Computed values

We ran DFT (r2SCAN) on Cu₄Ge₂Mg (space group No. 166) and found that its electrons per atom (filled shells, Cu 3d) is 9.8, its band centre from the Fermi level (filled shells, Cu 3d) is -3.34 eV, its electrons per atom (filled shells, Ge 4s) is 1.7, its band centre from the Fermi level (filled shells, Ge 4s) is -8.84 eV, its electrons per atom (filled shells, Ge 4p) is 3.7 and its band centre from the Fermi level (filled shells, Ge 4p) is -3.38 eV. We ran DFT (r2SCAN) on Ba₂PPd₆Sb (space group No. 166) and found that its electrons per atom (filled shells, Ba 5p) is 6.0, its band centre from the Fermi level (filled shells, Ba 5p) is -13.72 eV, its electrons per atom (filled shells, Pd 4d) is 9.4, its band centre from the Fermi level (filled shells, Pd 4d) is -2.84 eV, its electrons per atom (filled shells, Sb 5s) is 1.5 and its band centre from the Fermi level (filled shells, Sb 5s) is -10.34 eV. We ran DFT (r2SCAN) on paolovite (Pd₂Sn) and found that its electrons per atom (filled shells, Pd 4d) is 9.4, its band centre from the Fermi level (filled shells, Pd 4d) is -3.28 eV, its electrons per atom (filled shells, Sn 5s) is 1.3, its band centre from the Fermi level (filled shells, Sn 5s) is -8.35 eV, its electrons per atom (filled shells, Sn 5p) is 2.6 and its band centre from the Fermi level (filled shells, Sn 5p) is -4.07 eV. We ran DFT (r2SCAN) on CoGa₄La (space group No. 63) and found that its electrons per atom (filled shells, La 5d) is 2.4, its band centre from the Fermi level (filled shells, La 5d) is -2.60 eV, its electrons per atom (filled shells, La 4f) is 0.2, its band centre from the Fermi level (filled shells, La 4f) is -1.58 eV, its electrons per atom (filled shells, Co 3d) is 8.0 and its band centre from the Fermi level (filled shells, Co 3d) is -1.47 eV. When AuRh₂Zr₂ (space group No. 127) is calculated with DFT (r2SCAN), the electrons per atom (filled shells, Zr 4d) is 2.9, the band centre from the Fermi level (filled shells, Zr 4d) is -2.75 eV, the electrons per atom (filled shells, Rh 4d) is 8.3, the band centre from the Fermi level (filled shells, Rh 4d) is -2.91 eV, the electrons per atom (filled shells, Au 5d) is 9.6 and the band centre from the Fermi level (filled shells, Au 5d) is -4.75 eV. We ran r2SCAN+rVV10 on barium orthothiosilicate (space group No. 40) and found that its electrons per atom (filled shells, Ba 5p) is 6.0, its band centre from the valence band top (filled shells, Ba 5p) is -11.73 eV, its electrons per atom (filled shells, Si 3p) is 2.2, its electrons per atom (filled shells, S 3p) is 5.1 and its band centre from the valence band top (filled shells, S 3p) is -1.46 eV. We ran r2SCAN+rVV10 on As₂SrZr (space group No. 166) and found that its electrons per atom (filled shells, Zr 4d) is 2.7, its electrons per atom (filled shells, As 4s) is 1.6, its band centre from the Fermi level (filled shells, As 4s) is -10.40 eV, its electrons per atom (filled shells, As 4p) is 4.2 and its band centre from the Fermi level (filled shells, As 4p) is -2.35 eV. When Ag₂Ba₃Pd₂Zn₄ (space group No. 164) is calculated with DFT (r2SCAN), the electrons per atom (filled shells, Ba 5p) is 6.0, the band centre from the Fermi level (filled shells, Ba 5p) is -13.96 eV, the electrons per atom (filled shells, Pd 4d) is 9.7, the band centre from the Fermi level (filled shells, Pd 4d) is -2.80 eV, the electrons per atom (filled shells, Ag 4d) is 9.9 and the band centre from the Fermi level (filled shells, Ag 4d) is -5.13 eV. We ran r2SCAN+rVV10 on I₈K₂U (space group No. 12) and found that its electrons per atom (filled shells, K 3p) is 6.0, its band centre from the valence band top (filled shells, K 3p) is -13.48 eV, its electrons per atom (filled shells, U 6d) is 2.4, its electrons per atom (filled shells, U 5f) is 2.9, its band centre from the valence band top (filled shells, U 5f) is -0.59 eV and its electrons per atom (filled shells, I 5p) is 5.3. When Nb₂S₇Sb₂ (space group No. 44) is calculated with r2SCAN+rVV10, the electrons per atom (filled shells, Nb 4d) is 3.9, the electrons per atom (filled shells, Sb 5s) is 1.8, the band centre from the valence band top (filled shells, Sb 5s) is -9.11 eV, the electrons per atom (filled shells, Sb 5p) is 2.5, the electrons per atom (filled shells, S 3p) is 4.4 and the band centre from the valence band top (filled shells, S 3p) is -3.62 eV. We ran r2SCAN+rVV10 on BaCaMgPSb (space group No. 36) and found that its electrons per atom (filled shells, P 3p) is 5.0 and its band centre from the valence band top (filled shells, P 3p) is -1.65 eV. When TlSCN (space group Pbcm) is calculated with DFT (r2SCAN), the electrons per atom (filled shells, Tl 6s) is 1.9, the band centre from the valence band top (filled shells, Tl 6s) is -3.91 eV, the electrons per atom (filled shells, Tl 6p) is 0.6, the band centre from the valence band top (filled shells, Tl 6p) is -3.88 eV, the electrons per atom (filled shells, C 2p) is 2.1 and the band centre from the valence band top (filled shells, C 2p) is -4.56 eV.